bare Cu(111), C atom (bonded to N and 2 C; C-N 1.37 Å, C-C 1.40 to 1.41 Å) of intact adsorbed benzotriazole, coverage 1.14 per nm² by r2SCAN on r2SCAN+rVV10 geometries => ground-state Bader charge of C 0.44 e, final-state Bader charge of C, including the core-hole charge -0.83 e, ΔN_Bader of the adsorbate (core-hole state minus ground state, overestimates charge transfer) 0.83
dried amorphous SiO2, with strained, exposed Si and 1.4 free OH per nm², C atom (in C2H3O2; bonded to 2 O and C) of reacted acetic acid (split into C2H3O2 (on Si) and H (on O)), coverage 0.69 per nm² by r2SCAN on r2SCAN+rVV10 geometries (remark: one small patch, and a learned potential made the glass; the surface is metastable, as it has a lower form; other products may be lower) => ground-state Bader charge of C 1.58 e